DFT results

Si2C (I-4m2), (100) surface, 9.7 Å film by non-SCC DFTB (tight binding) → E_surf 1.55 J m-2
Pb₂CdSeTe₂(112̄0) (P3m1, #156), 10.9-Å-thick slab by MS1 (remark: doubtful: it includes the strain energy of another functional's geometry) → E_surf 0.24 J m-2